Simulation summary

Calculations on hexagonal CaMg2 (P6_3/mmc) with r2SCAN meta-GGA yield a volume-normalized absorption cross section of a small nanosphere in water (400–700 nm) of 30 μm²/μm³ and a volume-normalized absorption cross section of a small nanosphere in water (700–1350 nm) of 2.3 μm²/μm³. With r2SCAN meta-GGA, we obtain for A15 Nb3Ir an ε″ (interband, 3 eV) of 22 and an ε″ (interband, 5 eV) of 14. Calculations on tetragonal La2Ni4AgAs3 (P-4m2) with r2SCAN meta-GGA yield a reflectivity (450 nm) of 44 %, a reflectivity (550 nm) of 44 %, a reflectivity (633 nm) of 47 % and a reflectivity (650 nm) of 47 %. Calculations on monoclinic Ba8In2Ga (C2/m) with r2SCAN meta-GGA yield a mean Bader charge on barium atoms of 0.85 e, a mean Bader charge on indium atoms of -2.26 e and a mean Bader charge on gallium atoms of -2.31 e.